We ran MS-B86bl on a (001)-oriented orthorhombic Sc3SeS2 surface in Immm (film thickness 5.6 Å) (remark: doubtful: it includes the strain energy of another functional's geometry) and found that its surface formation energy is 1.05 J m⁻².
When orthorhombic NbTa2Ti3Ge4 in Amm2 is calculated with r²SCAN, the mean atomic volume is 16.2 Å³ per atom.
We ran r²SCAN on Rh5CuAl4 in P4/mmm and found that its heat of formation is -0.95 eV/atom.
When Zn_In (site 1 of 2) in triclinic Al4In2N3P3 in P1 (substitution level 1/4) is calculated with LDA, the N(E) within ~0.4 eV of EF is 0.125 states/eV per atom.